compound & space group & functional & remark & bulk modulus B [GPa] \\
\hline
TiCu2Pt & P4/mmm & PET-OMat-S (machine-learned potential) & - & 151 \\
thallium hexafluoroantimonate & R-3 & PBEsol & - & 17 \\
Cs4RbAuO2S & P4/mmm & r2SCAN & - & 23 \\
RbLiZnTe2 & I-4m2 & LDA & - & 31 \\
Zr2PtNi3Si4 & P-4m2 & r2SCAN & - & 190 \\
BaGd2Se3 & C2/m & MACE-MPA-0 (machine-learned potential) & - & 58 \\
Co7Ni2 & P-31m & PBEsol & - & 241 \\
C6H12N2O4Sn & C2/c & r²SCAN+rVV10 & - & 10 \\
TaIr3 & Pmmn & r2SCAN & - & 345 \\
MgZn3Se4 & P3m1 & PBEsol & - & 60 \\
Cd4HfGeO8 & C2/m & SevenNet-l3i5 (machine-learned potential) & - & 124 \\
Mg2SnCdSe4 & C2/m & PET-MAD-S 1.6 (machine-learned potential) & - & 60 \\
Li2CdGeS3Se & Cm & HSE06 & - & 42 \\
FePtNi14 & Amm2 & EAM (force field) & - & 174 \\
BaZn2O3 & Immm & rigid-ion Morse (force field) & doubtful: it relaxed to a cell whose proportions differ from the given one's by over 8% & 122 \\
Cd4S2SeTe & P-4m2 & PBEsol & - & 54 \\